Simulation summary

With r²SCAN+rVV10, we obtain for a surface Hf atom (bonded to 5 O and N, and to Br of the adsorbate; 1.2 Å below the adsorbate-free surface's top heavy atom) beside reacted HBr (split into Br (on Hf) and H (on O)) on HfO$_2$(001) (monoclinic, aminated, 3.8 bridging NH$_2$ + 3.8 bridging OH per nm²) (adsorption density 0.95 nm⁻²) (remark: the surface is metastable, as it has a lower form; other products may be lower) a distance from Hf to its nearest bonded O neighbour of 1.99 Å, a longest Hf-O bond distance of 2.26 Å, a Hf–N bond length of 2.22 Å and a bond length between surface Hf and adsorbate Br of 2.94 Å.